Simulation summary

[r²SCAN+rVV10] Ti5In2Sb in Fmmm, No. 69 (remark: the crystal is unstable): energy release (−ΔE) on reactive uptake of F2 = 10.10 eV per molecule